Calculated properties

dissociation of adsorbed CH3CH2CH2 into adsorbed CH3CHCH2 and H on Rh(111) | optB88-vdW//rev-vdW-DF2 (remark: the same calculation in rev-vdW-DF2 missed its lab check) | activation barrier relative to the adsorbed reactant 0.37 eV